DFT results

crystal  system  method  remark  energy barrier measured from an intermediate [eV]  ΔE‡ measured from the infinitely separated reactants [eV]  barrier for the reverse reaction [eV]
bare Si(001)-2×1 surface  reaction B2H6(g) → BH3* + BH3* (dissociative adsorption; the two halves go to opposite ends of two neighbouring dimers) at whichever two nearby dimer atoms give the lowest path (bare Si and bare Si), 2.36 nm² slab cell  r²SCAN+rVV10  this method missed its lab check on barriers  0.81  -0.13  1.09